Computed values

Sn₇GeO₁₆ [Immm], (110) face | r²SCAN | E_surf 1.38 J m-2
RhCoO₃ [R3c] | r2SCAN+U | bulk modulus B 201 GPa